Formula & Space group & Case & Functional & Remark & Result \\
\hline
4H-SiC & - & substitutional Be on the Si site, minimum-energy configuration at every charge state & r2SCAN & not checked against measurements & relaxation volume (charge -1, Fermi level at the valence band top) -0.3 Å³; relaxation volume (charge -1, Fermi level at the conduction band bottom) -0.6 Å³; slope of the formation energy with tensile biaxial strain in the (001) plane (charge -1, Fermi level at the valence band top) 51 meV/%; slope of the formation energy with tensile strain under uniaxial stress along [100] (charge -1, Fermi level at the valence band top, minimum over orientations) 2 meV/%; slope of the formation energy with tensile strain under uniaxial stress along [100] (charge -1, Fermi level at the valence band top, maximum over orientations) 30 meV/% \\
As substituting for Si at the Σ19 (331)[1-10] symmetric tilt grain boundary in diamond-cubic Si & - & charge 0, one solute atom per 0.97 nm² & DD-PBE0 & not checked against measurements; a carrier is delocalized, so it depends on the cell's size; its electronic state is unsure & segregation energy from a substitutional site in bulk Si (negative if bound) (most stable site) -0.22 eV \\
adsorbate-free CoSi$_2$(111) cut to expose an intact Si-Co-Si sandwich layer & - & surface Si atom (bonded to 3 Co and 3 Si, and to Cl of the adsorbate; level with the adsorbate-free surface's top heavy atom) beside reacted SiHCl3 (split into Cl2Si (on Co and Si), H (on Si) and Cl (on Co and Si)), 0.91 nm⁻² coverage & r2SCAN+rVV10 & other products may be lower & shortest bond length Si-Co 2.21 Å; longest bond length Si-Co 2.31 Å; shortest bond length Si-Si 2.57 Å; longest bond length Si-Si 2.60 Å; bond length Si-Cl (to the adsorbate) 2.19 Å \\
B4 Al$_{0.83}$Sc$_{0.17}$N with 2.08% cation deficiency and 2.08% nitrogen deficiency in the form of charge-compensating vacancies & - & fully relaxed Al$_{39}$Sc$_8$N$_{47}$ supercell, one special quasi-random structure & r2SCAN & the same calculation in r2SCAN+rVV10 missed its lab check & electromechanical coupling kt² 13.4 % \\
Al$_{0.75}$Sc$_{0.25}$N (wurtzite), B content 4.17% of cation sites & - & zero external stress, single Al$_{34}$Sc$_{12}$B$_2$N$_{48}$ SQS cell, concerted ferroelectric switching via layered hexagonal geometry & PBEsol & not checked against measurements & switching barrier 96.3 meV per formula unit; energy of the reversed state relative to the start, with the dopants left in place 0.3 meV per formula unit \\
Σ7 (21-30)[0001] symmetric tilt grain boundary in hcp Ti & - & - & r2SCAN + Landauer transport & this method missed its lab check; a lower structure may exist; may depend on the cell's size & specific resistance 3.39 fΩ m²; mean electron reflection probability 67.2 %; Landauer conductance per area 0.1985 ×10¹⁵ S/m² \\
melt-quenched amorphous InGaZnO$_4$ (quench rate 270 K/ps) & - & In atom (bonded to 5 O at 2.01 to 2.17 Å), undefected host, quenched structure no. 2 & r2SCAN with semicore states & such values missed their lab check, which had only other elements; a learned potential made the glass; the sign means little, as η is near 1 & quadrupole coupling C_Q of ¹¹⁵In -194 MHz \\
oxidation of the Si-Si bond in the silicon cluster model Si(SiH$_3$)(OH)$_2$-SiH$_3$ by aqueous H$_2$O$_2$/NH$_3$ & - & multi-step oxidation pathway, 3 extra explicit waters, 1 mol L⁻¹ pre-associated etchant & LC-ωPBE-D3(BJ)/SMD//B3LYP-D4 & this method missed its lab check; the change with temperature is unreliable & log10 of the Eyring rate per bond in s⁻¹ (80 °C, 1 mol/L of preassociated etchant) 2.1 \\
vacancy-compensated Cr-doped Pca2₁ ZrO$_2$, Cr on 12.5% of cation sites and vacancies on 3.12% of O sites & - & stress-free boundary conditions, one quasirandom Zr$_{28}$Cr$_4$O$_{62}$ simulation cell, whole-cell polarization switching that swaps polar and spacer layers & HSE06 on r2SCAN+rVV10 geometries & not checked against measurements & switching barrier 75.3 meV per formula unit \\
anatase TiO2 with 7 Ge for Ti in 8 formula units & - & one quasi-random cell, stress-free, space group P-42m & PBEsol & not checked against measurements & computed band gap 2.73 eV \\
GaAs (gallium arsenide) & No. 216 & (110) antiphase boundary, laterally translated relative to the ideal structure, repeat distance of 30 Å & TASK on r2SCAN geometries & not checked against measurements & computed band gap narrowing 0.435 eV; valence band edge relative to the perfect crystal's 0.366 eV; conduction band edge relative to the perfect crystal's -0.070 eV \\
Si–O bond cleavage in SiH(OH)$_2$–OSiH$_3$ (hydrogen silsesquioxane cluster model) by F⁻ in aqueous solution & - & 3 additional explicit H₂O, etchant at 1 mol L⁻¹, associative reaction path & ωB97M-V/SMD//B3LYP-D4 & this method missed its lab check & electronic energy of the reactant complex relative to the separated reactants -59.7 kJ/mol; electronic energy of the first transition state relative to the separated reactants (Si-F forms) -41.4 kJ/mol; electronic energy of the intermediate relative to the separated reactants (adduct) -56.7 kJ/mol; electronic energy of the second transition state relative to the separated reactants (Si-O breaks) -24.1 kJ/mol; electronic energy of the product complex relative to the separated reactants -39.5 kJ/mol \\